Calculated properties

Crystal, Symmetry, Case, Theory, Remark, Result
polar orthorhombic (Pca21) HfO2 with Mg on 3.12% of the cation sites and compensating vacancies on 1.56% of the O sites, -, "clamped to the polar phase's (111) plane at +3% biaxial strain, in its own lowest orientation, one quasi-random Hf31MgO63 cell", r²SCAN+rVV10, -, "Q_Bader(Mg), mean 1.77 e; Q_Bader(Hf), mean 2.73 e; Q_Bader(O), mean -1.37 e"
low-density a-InGaZnO₄ model with ρ = 5.53 g·cm⁻³, -, "Zn atom (neighbours O at 1.94, 2.15 and 2.26 Å; H at 1.62 Å; nearest metal Zn at 2.80 Å; 1.34 Å from the defect) at an O vacancy holding one H (charge 0; as H on metal; the missing O was bonded to 1 In and 2 Zn; nearest metals Zn at 1.3 Å, Zn at 2.1 Å, In at 2.1 Å, Ga at 3.1 Å and Zn at 3.7 Å)", LAK on r²SCAN geometries, not checked against measurements; a learned potential made the glass; it may ionize in a larger cell; the isotropic part lacks core polarization; this form is never the stable one in HSE06, Fermi contact term a_iso for ⁶⁷Zn 70.4 MHz; smallest-magnitude principal value of the ⁶⁷Zn hyperfine tensor 61.9 MHz; zinc-67 principal hyperfine parameter A of intermediate magnitude 65.9 MHz; principal value of A(⁶⁷Zn) with the largest magnitude 83.5 MHz
amorphous SiO2 with 4.1 OH per nm², -, "tricarbonyl(1,3-cyclohexadiene)ruthenium adsorbed, 1.45 nm² cell", transition-state theory on optB88-vdW//r²SCAN+rVV10, not checked against measurements; one patch of a glass that a learned potential made; the slab has a lower form, activation energy for molecular desorption from the Arrhenius equation at 250 °C 1.06 eV; common logarithm of k_des in s⁻¹ for the molecularly adsorbed species leaving intact at 150 °C 6.4; common logarithm of k_des in s⁻¹ for the molecularly adsorbed species leaving intact at 250 °C 8.8; common logarithm of k_des in s⁻¹ for the molecularly adsorbed species leaving intact at 350 °C 10.4; common logarithm of k_des in s⁻¹ for the molecularly adsorbed species leaving intact at 450 °C 11.6
cyclo[C(CH₂CH₃)(SiH)CHCHCHCH] adsorbed on the Ni-terminated (100) surface of δ-Ni₂Si (lattice axes b < a < c), -, -, rev-vdW-DF2, this method missed its lab check, "E_form (ref. CH₄(g), SiH₄(g), H₂(g)) 4.52 eV"
amorphous HfO₂ surface bearing 6.7 OH groups per nm², -, "reaction O-H* + O-Hf(NEtMe)3* → (O)2Hf(NEtMe)2* + HNEtMe (later ligand exchange; following O-H* + Hf(NEtMe)4 → O-Hf(NEtMe)3* + HNEtMe; the grafted Hf is bonded to two O and one OH of the surface), 1.19 nm² cell", ωB97M-V//r²SCAN+rVV10, not checked against measurements; one patch of a glass that a learned potential made, "reaction energy including product desorption, at the best site found 0.77 eV; energy of reaction to the adsorbed products (desorption not included) -0.06 eV"
non-crystalline Si₃N₄ with areal densities of 4.3 F and 4.3 NH per square nanometre, -, "reaction HfCl4 → HfCl3* + Cl* (opening one of the surface's Si-N bonds), 1.16 nm² cell", optB88-vdW//r²SCAN+rVV10, not checked against measurements; its edge-sharing tetrahedra may be unusually reactive; one patch of a glass that a learned potential made; the slab has a lower form, adsorbed-product state energy with respect to the isolated reactants -0.49 eV
clean NiAl(110) slab, -, "Si atom (bonded to 4 O, and to Ni of the surface) of intact adsorbed Si(OEt)4, coverage 1.08 per nm²", r²SCAN ΔSCF on r²SCAN+rVV10 geometries, "not checked against measurements; partly dissociated, with a bond stretched by over 18%", "core-level Si 2p3/2 binding-energy shift (relative to Si bonded to 4 O in gaseous Si(OEt)4, after adding the adsorbate-free surface's work function) -0.98 eV; initial-state part of the Si 2p3/2 shift (relative to Si bonded to 4 O in gaseous Si(OEt)4, after adding the adsorbate-free surface's work function) 1.89 eV; final-state (screening) part of the Si 2p3/2 shift (relative to Si bonded to 4 O in gaseous Si(OEt)4, after adding the adsorbate-free surface's work function) -2.87 eV"
gas-phase dissociative ionization e⁻ + MoCl(NCMe)2 → Mo(NCMe)2 + Cl⁺ + 2 e⁻, -, NCMe: acetonitrile, r²SCAN-D4//ωB97X-D3(BJ), not checked against measurements; an electronic state is unsure, reaction threshold energy from thermochemistry at 0 K 17.49 eV
the gas-phase addition Mo((CH3)3CN)2(N(CH3)2)2 + NH3 → Mo((CH3)3CNH)((CH3)3CN)(N(CH3)2)2(NH2), -, -, ωB97X-D3(BJ), -, first reactant's Hirshfeld charge on molybdenum 0.76 e; reacting H-N bond distance in reactant 2 1.01 Å; Mayer bond order (MBO) of the reactive H–N bond in the second reactant 1.00
GaAs (gallium monoarsenide), #216, "P substituting for As at the (110) antiphase boundary, after sliding sideways from the ideal structure, charge 0", r²SCAN (VASP), -, relaxation volume at a bulk-like site far from the fault plane -5.2 Å³
"monoclinic (P21/c) Hf0.5Zr0.5O2 with Gd on 3.12% of the cation sites, Ga on 3.12% of the cation sites and compensating vacancies on 1.56% of the O sites", -, "stress-free, one quasi-random Hf15Zr15GdGaO63 cell", PBEsol, not checked against measurements, relative energy (polar Pca2_1 phase = 0) -47.7 meV per formula unit
antipolar orthorhombic (Pbca) Hf0.5Zr0.5O2 with S on 3.12% of the anion sites, -, "stress-free, one quasi-random Hf16Zr16O62S2 cell", HSE06 on r²SCAN+rVV10 geometries, not checked against measurements, relative energy (polar Pca2_1 phase = 0) -19.0 meV per formula unit